Simulation summary

Q: What does LDA give for Co2Ni2Cu (R3m, #160) (+0.75% biaxial strain parallel to (0001))?
A: The a is 2.443 angstrom, the unit-cell edge length c is 29.85 angstrom, the D_calc is 9.650 g/cm3, the nearest-neighbor distance averaged over all atoms is 2.414 angstrom, the min. Cu–1NN distance is 2.443 angstrom and the largest Cu–ligand distance in the first coordination shell is 2.480 angstrom.

Q: What does GFN1-xTB (tight binding) give for NbMoS2Se2 (P3m1, #156) (remark: without LO-TO splitting)?
A: The maximum zone-center phonon frequency (no LO-TO splitting) is 362 cm-1.

Q: What does PET-MAD-S 1.6+D3(BJ) (machine-learned potential) give for InTaS2Se2 (Pm, #6) (+0.5% biaxial strain parallel to (100))?
A: The lowest zone-center optical phonon frequency (negative if imaginary) is -58.65 cm-1.

Q: What does HSE03 give for a nanosheet of dibismuth tritelluride (in-plane ε_xx = ε_yy = +1%)?
A: The theoretical direct gap E_g,dir is 1.649 eV.

Q: What does GGA-PBEsol give for NiFe (C2/c, #15)?
A: The D_calc is 8.799 g/cm3, the nearest-neighbor distance averaged over all atoms is 2.451 angstrom, the a is 4.954 angstrom, the lattice constant b is 9.910 angstrom, the unit-cell edge length c is 4.292 angstrom and the angle between the a and c axes of the conventional cell is 124.9 deg.
In the lab, NiFe (tetrataenite, P4/mmm) shows a density of 8.275 g/cm³ (calculated from cell).

Q: What does optB86b-vdW give for ZrHf2SSe5 (P3m1) (+1% uniaxial strain along [0001], other dimensions held)?
A: The theoretical band-gap energy is 0.33 eV.

Q: What does GGA-PBE give for Ba2Hf2N3F3 (P4mm, #99)?
A: The V/N is 17.5 Å³/atom.

Task: estimate the GGA-PBEsol result for CdHgSe2 (R3m, #160).
Answer: formation energy from the elements -0.40 eV per atom

Task: estimate the GGA-PBEsol result for Nb3Ta3PtAl (R3).
Answer: V/N 17.0 Å³/atom

Task: estimate the LDA result for Fe7Co (Im-3m, #229).
Answer: magnetization M 2.04 μB/atom

Task: estimate the r²SCAN result for In2GaP2As (I-4m2, #119).
Answer: elastic Debye temperature θ_D 314.1 K

Q: What does PBE0 give for Sc2GeSiO7 (C2/m, #12) (ordering with C2/m symmetry, 100% of pairs unlike) (remark: doubtful: it includes the strain energy of another functional's geometry)?
A: The ΔE relative to the Cm configuration is 0.921 meV/atom.

Q: What does HSE give for B1 aluminium nitride (pressurized to 3 GPa)?
A: The theoretical band-gap energy is 5.93 eV.
When AlN (phase not stated) at ambient pressure is measured, the band gap is 6.3 eV (5 K).

Q: What does GGA-PBEsol give for TiMoN (C2/c, #15)?
A: The density of electronic states g(E) within roughly 0.4 eV on either side of the Fermi level is 0.575 states/eV per atom.

Task: estimate the GGA-PBEsol result for WMo5Cr2N8 (Cm, #8).
Answer: V/N 9.4 Å³/atom

Q: What does MACE-MPA-0 (machine-learned potential) give for SnGe (R-3m, #166)?
A: The elastic constant C44 is 15.42 GPa.

Q: What does GGA-PBEsol give for Li8HfO6 (R-3, #148) (-1.5% biaxial strain parallel to (0001))?
A: The out-of-plane strain ε_⊥ for the (0001) orientation is 0.915 %.

Task: estimate the PET-OMat-S (machine-learned potential) result for rhombohedral elemental antimony (+3.6% equibiaxial strain in (0001), other strain components zero).
Answer: lowest zone-center optical phonon frequency (negative if imaginary) 115.7 cm-1

Task: estimate the GGA-PBEsol result for yttrium hafnate pyrochlore (-3% equibiaxial strain in (001), other strain components zero).
Answer: E_strain 34.32 meV/atom and average in-plane normal stress (+ tensile, − compressive) -14.93 GPa

Q: What does PBE+D3(BJ) give for WMo2NbTe8 (Pm, #6)?
A: The density of electronic states g(E) within roughly 0.4 eV on either side of the Fermi level is 0.339 states/eV per atom.

Task: estimate the GGA-PBEsol result for TiNiSi4 (R-3m, #166).
Answer: a 3.642 angstrom, unit-cell edge length c 22.65 angstrom, D_calc 4.191 g/cm3 and nearest-neighbor distance averaged over all atoms 2.353 angstrom

Task: estimate the Stillinger-Weber (force field) result for a nanosheet of WMoS2Se2 (in-plane ε_xx = ε_yy = +0.8%).
Answer: E_strain 1.656 meV/atom and avg. in-plane σ_2D (tension > 0) 1.090 N/m

Task: estimate the r²SCAN result for TaTiW5Mo (R3m, #160).
Answer: D_calc 16.03 g/cm3, nearest-neighbor distance averaged over all atoms 2.724 angstrom, a 4.504 angstrom, unit-cell edge length c 22.00 angstrom and average of the 8 shortest interatomic distances from the Ti site 2.767 angstrom

Q: What does GGA-PBE give for Fe3Ni3B2 (P21)?
A: The formation energy from the elements is -0.21 eV per atom.

Task: estimate the GGA-PBE result for SnGeSi2O8 (P1, #1) (remark: doubtful).
Answer: hole effective mass m_h* harmonically averaged over directions 3.284 m₀

Task: estimate the r²SCAN result for luberoite (Pt5Se4) (-1.5% biaxial strain parallel to (001)).
Answer: theoretical band-gap energy 0.00 eV

Q: What does PBE+D3(BJ) give for AsSbSe3 (R3m, #160)?
A: The bulk modulus B is 43 GPa.

Task: estimate the GGA-PBE result for HfZrGeSiO8 (I-4, #82).
Answer: electron band mass 1.63 m₀

Task: estimate the GGA-PBEsol result for Tl-2201 (TBCCO-2201) (I4/mmm, #139) (-1.5% strain along [001], no Poisson relaxation).
Answer: density of electronic states g(E) within roughly 0.4 eV on either side of the Fermi level 0.125 states/eV per atom and E_strain 1.912 meV/atom

Task: estimate the GGA-PBEsol result for GaAl5N6 (P3m1, #156).
Answer: V/N 10.6 Å³/atom

Task: estimate the GGA-PBEsol result for Pb3HgSe4 (R3m, #160).
Answer: V/N 35.2 Å³/atom

Q: What does GGA-PBEsol give for MgCd4Se2Te3 (I-4m2)?
A: The V/N is 31.2 Å³/atom.